Calculated properties

## orthorhombic Cu₃Pt (Pmm2), -3% strain applied along the [010] axis
r2SCAN results
density of states within about 0.2 eV of the Fermi energy: 0.294 states/eV per atom
mean Fermi velocity ⟨v_F⟩: 6.718 10⁵ m/s
energy relative to the unstrained structure: 8.459 meV per atom
axial stress under uniaxial loading (tensile positive): -6.653 GPa

## monoclinic Al₂Ru₂Ce₂C (C2/m)
HSE03 results
calculated E_g: 0.0 eV

## Hf2RePt (P4/mmm)
HSE06 results
remark: doubtful: differences from other cells or methods may come from unequal k-meshes, smearings or other settings
c44: 83.67 GPa

## monoclinic CuInLaTeSe₂ (Pm)
PBEsol results
ΔE_f: -0.8 eV atom⁻¹

## Nb3WS6 (R3)
PET-OMAD-S (machine-learned potential) results
isotropic shear modulus μ (Hill approximation): 77.48 GPa
Hill Young's modulus E_H: 195.2 GPa
c11: 188.7 GPa
c12: 80.49 GPa
c13: 109.7 GPa
c33: 274.1 GPa

## rhombohedral ZnGeS₃ (R3̄)
r2SCAN results
ΔE_f: -0.4 eV atom⁻¹

## tetragonal Au₄SrAs₄ (I4/m)
PBEsol results
ΔE_f: -0.3 eV atom⁻¹

## VF₃, 2D slab
r2SCAN results
remark: doubtful: the cells may be in different spin or electronic states, so their differences needn't come from the stated change
maximum atom-resolved spin moment: 1.933 μB

## orthorhombic Ni₃CoSi₄ (Pmc2₁)
GFN1-xTB (tight binding) results
remark: doubtful: it relaxed to a cell whose proportions differ from the given one's by over 8%
V/N: 13 Å^3/atom

## tetragonal ZnY₂Si (P4/mmm)
r2SCAN results
ΔE_f: -0.5 eV atom⁻¹

## tetragonal ZnPd₂Ni₄Re (P4̄m2)
HSE06 results
calculated E_g: 0.0 eV

## Lu3Zn4Si2 (P-62m)
r2SCAN results
V/N: 18 Å^3/atom

## Cr2NbWN4 (P3m1), -0.8% biaxial strain in the (0001) plane
PET-OMat-S (machine-learned potential) results
V/N: 12 Å^3/atom

## rhombohedral CoB₂SnO₆ (R3̄)
LDA+U results
maximum atom-resolved spin moment: 2.663 μB

## orthorhombic C₅H₁₂Cl₂N₂Pd (P2₁2₁2₁)
r2SCAN+rVV10 results
remark: doubtful: two programs disagree under rVV10
smallest first-neighbour distance of chlorine: 2.312 Å

## monoclinic Ag₅Te₂Se (C2/c), under biaxial strain of +2.4% in the (001) plane
v2-sregTM results
remark: doubtful: the average over energy may be far from the value at the Fermi level itself, and can even change the other way
density of states within about 0.4 eV of the Fermi energy: 0.421 states/eV per atom